Calculated properties

Calculations on an isolated slab with 6 metal-atom layers built from bulk ferroelectric Pca21 ZrO2 in the (001) orientation (polar axis c, 1×2 cell, with 2 × (OH⁻ added on the positive face and H⁺ added on the negative face), doped with 1 Al for Zr and 1 interstitial H per 53 Å² cell, dopants in the middle layers) with r²SCAN on r²SCAN+rVV10 geometries (remark: not checked against measurements) yield an Al solution energy with α-Al2O3 and H2O as reactants and monoclinic ZrO2 as product of 0.561 eV per Al.